Crystal; Case; Functional; Theoretical min. direct gap [eV]
sinoite (disilicon dinitride oxide); (010)-oriented surface, 5.5-Å-thick slab; DFT (PBE); 3.201